We ran harmonic transition-state theory on rev-vdW-DF2 on MoO2Cl2* dissociation to MoO2Cl* + Cl* on CH3/Mo(110) with 3.6 CH3 species/nm² (surface cell area 1.12 nm²) (remark: this method missed its lab check on clean surfaces' barriers; may be too fast, as any rise to the separated fragments isn't counted) and found that its log10(k1/s⁻¹), forward step, T = 200 °C is 7.2, its log10(k1/s⁻¹), forward step, T = 300 °C is 8.1 and its log10(k1/s⁻¹), forward step, T = 400 °C is 8.7.
When splitting of chemisorbed CH3C(CH3)CH3 into adsorbed CH3C(CH2)CH3 and a hydrogen adatom on Al-terminated NiAl(100) is calculated with harmonic transition-state theory on RPBE//rev-vdW-DF2, the log10(k1/s⁻¹), forward step, T = 200 °C is 1.4, the log10(k1/s⁻¹), forward step, T = 300 °C is 3.3, the log10(k1/s⁻¹), forward step, T = 400 °C is 4.7 and the log10 of the reverse rate constant in s⁻¹ at 300 °C, per site at unit coverages is -0.5.
We ran harmonic transition-state theory on rev-vdW-DF2 on CH3NH2* → CH3NH* + H* on Al/Cu-terminated θ-CuAl2(101) (remark: this method missed its lab check on barriers) and found that its log10(k1/s⁻¹), forward step, T = 200 °C is 4.6, its log10(k1/s⁻¹), forward step, T = 300 °C is 6.0, its log10(k1/s⁻¹), forward step, T = 400 °C is 7.1, its log10 of the reverse rate constant in s⁻¹ at 300 °C, per site at unit coverages is 3.0 and its log₁₀ of the surface reaction probability per collision from the gas phase at 300 °C is -1.7.
When *RhCl(PF3)2 + *Al → *Rh(PF3)2 + *AlCl on Rh(211) is calculated with harmonic transition-state theory on RPBE//rev-vdW-DF2 (remark: a bond is so stretched that an adsorbate may be little more than its pieces; the barrier may be far too high, as the path may not begin at the reactant's lowest pose; the path may not begin at the reactant's pose; further bonds break past the saddle), the log10 of the forward reaction rate per site in s⁻¹ at unit coverages and 200 °C is 4.7, the log10 of the forward reaction rate per site in s⁻¹ at unit coverages and 300 °C is 6.0 and the log10 of the forward reaction rate per site in s⁻¹ at unit coverages and 400 °C is 7.0.